Simulation summary

At the DFT (r2SCAN) level, tetragonal lanthanum oxyselenide (I4/mmm) shows a polaron-renormalized electron effective mass of 2.0 mₑ. At the r2SCAN+SOC level, tetragonal CrPd$_5$S (P4/mmm) shows an orbital moment per Cr atom (M ∥ c) of 0.031 μB and a m$_{orb}$(Cr) for M ∥ [110] of 0.028 μB. According to DFT (r2SCAN), Sr2YbReO6 (Fm-3m) has an O 2p electron count per atom (filled states) of 5.0 and a centre of gravity of the occupied O 2p states with respect to the Fermi energy of -4.84 eV. According to DFT (r2SCAN), tetragonal Ca$_2$NiIrN$_2$ (P4$_2$/mnm) has a daylight transmission at 10 nm thickness of 47 %. At the DFT (r2SCAN) level, a neutral Mo vacancy (VMo) in orthorhombic Ba$_3$MoN$_4$ (Pbca) (Mo-rich) shows a formation energy before relaxation of 13.67 eV. At the DFT (r2SCAN) level, CaIrGaAl (C2/m) shows an electric field gradient V$_{zz}$ at Ir of 13.7 ×10²¹ V/m² and a (V$_{xx}$ − V$_{yy}$)/V$_{zz}$ at the Ir site of 0.28. According to revTPSS, BSb (F-43m) has a lattice parameter a of 5.230 Å. According to r2SCAN+rVV10, C2/c Cu6Sn5(110) on R-3m Bi(01-12) (remark: the work of separation and contact potential missed their lab checks) has an interfacial work of separation of 0.87 J/m^2 and a junction contact potential of 0.35 eV. At the DFT (r2SCAN) level, monoclinic LaCu$_2$F$_8$ (C2) shows a Cu quadrupolar coupling magnitude of 40.7 MHz and a highest ν$_{NQR}$(Cu) of 20.4 MHz. At the DFT (r2SCAN) level, the 193Ir Mössbauer effect in tetragonal YIrAl$_5$ (P4/mmm) shows an iridium quadrupole splitting Δ of 0.96 mm/s, an electric field gradient V$_{zz}$ at Ir of 6.23 ×10²¹ V/m² and a (V$_{xx}$ − V$_{yy}$)/V$_{zz}$ at the Ir site of 0.00. At the r2SCAN+rVV10 with HSE06 band edges level, monolayer ZnPS$_3$ stacked on monolayer GaS (remark: this method failed a lab check: barrier for holes) shows a valence-band offset (GaS minus ZnPS$_3$) of -0.040 eV. According to DFT (r2SCAN), tetragonal LaYIr$_4$Si$_4$ (P4/mmm) has an electric field gradient V$_{zz}$ at Ir of -5.27 ×10²¹ V/m², a (V$_{xx}$ − V$_{yy}$)/V$_{zz}$ at the Ir site of 0.05, an Ir quadrupolar coupling magnitude of 104 MHz and a highest ν$_{NQR}$(Ir) of 52.0 MHz. According to r2SCAN+SOC, trigonal BiPdSbO$_6$ (P$\bar{3}$1c) (remark: The undoped crystal's own electrons and holes change the coefficient by 10 μV/K or more up to 10¹⁸ per cm³ at 900 K, and the second set's often at heavier doping and lower temperature too. Those values hang on the gap, and on giving electrons and holes the same relaxation time. r2SCAN usually makes a gap too narrow. HSE06 gives these bands a gap of 2.10 eV) has an equilibrium electron-hole pair density of the undoped crystal at 600 K of 1.1e+15 cm^-3. At the HSE06+SOC level, TaMnFeGe (F-43m) shows a thermopower S (undoped, T = 600 K) of -426 uV/K and a thermopower S (undoped, T = 900 K) of -299 uV/K. At the r2SCAN+rVV10 level, LaScAs (P4/nmm) shows an elastic anisotropy index Aᵁ of 0.05. At the r2SCAN+U level, quadruple perovskite DyCu₃Fe₄O₁₂ (Im3̄) (at 600 K) shows a frequency at which the normalised accumulated lattice thermal conductivity for 100 nm crystallites reaches 50% of 131 cm^-1 and a frequency at which the normalised accumulated lattice thermal conductivity for 100 nm crystallites reaches 90% of 528 cm^-1.